When CoAg (#166) (+1.6% biaxial strain parallel to (0001), zero out-of-plane strain) is calculated with r2SCAN-L, the net magnetic moment μ is 0.88 μ_B/atom. We ran revM06 on Mn<sub>2</sub>GeBr<sub>6</sub> (#162) (P-31m ordered phase, 67% dissimilar pairs) and found that its net magnetic moment μ is 1.11 μ_B/atom. We ran HSEsol on CuNi<sub>5</sub>Zn<sub>2</sub> (#139) and found that its net magnetic moment μ is 0.27 μ_B/atom. When HfTi2VO8 (C222) (-0.8% biaxial strain in the (100) plane) is calculated with HSE06 hybrid DFT, the net magnetic moment μ is 0.08 μ_B/atom. We ran r2SCAN meta-GGA on ZrVSi (#189) and found that its net magnetic moment μ is 0.52 μ_B/atom. We ran r2SCAN+SOC on TaCo (#221) (under biaxial strain of -2% in the (001) plane) (remark: not the ground state) and found that its net magnetic moment μ is 0.92 μ_B/atom. We ran AM05 on KReBr<sub>6</sub> (#148) and found that its net magnetic moment μ is 0.25 μ_B/atom. We ran r2SCAN meta-GGA on Re4Fe2PtPd3 (P4mm) (on the lattice of Re4Fe2PtNi3) and found that its net magnetic moment μ is 0.41 μ_B/atom. When ReCo<sub>2</sub>Si (#225) is calculated with r2SCAN meta-GGA, the net magnetic moment μ is 1.19 μ_B/atom. We ran DFT (PBEsol) on MnAlO<sub>3</sub> (#148) (remark: not the ground state) and found that its net magnetic moment μ is 0.80 μ_B/atom. When MnAu<sub>3</sub>Mg (#11) is calculated with r2SCAN+rVV10, the net magnetic moment μ is 0.86 μ_B/atom. We ran TPSS on FeRhCu2 (P4/mmm) and found that its net magnetic moment μ is 0.96 μ_B/atom.